hydroxylated α-Al2O3(0001) surface with 15.3 bridging OH groups per nm², Cl atom (in Cl2HHfO; bonded to Hf; accepting an H bond from O; Cl-Hf 2.43 Å) of the adsorbed product of the step O-HfCl3* + H2O → O-HfCl2(OH)* + HCl (earlier: HfCl4 binds at O-H and loses Cl as HCl), coverage 0.73 × 10¹⁴ cm⁻² by r2SCAN+rVV10 (remark: the product may have lower forms) → d(H···A) of the H-bond accepted from O 2.29 Å, height along the surface normal, measured from the adsorbate-free slab's topmost heavy atom 2.8 Å
non-crystalline Si3N4 functionalized with NH2 at 4.3 groups/nm² and NH at 4.3 groups/nm², Cl atom (bonded to Si; accepting an H bond from N; Cl-Si 2.21 Å) of intact adsorbed SiHCl3, coverage 0.86 × 10¹⁴ cm⁻² by r2SCAN+rVV10 (remark: one small patch, and a learned potential made the glass; the surface is metastable, as it has a lower form) → d(H···A) of the H-bond accepted from N 2.31 Å, height along the surface normal, measured from the adsorbate-free slab's topmost heavy atom 1.1 Å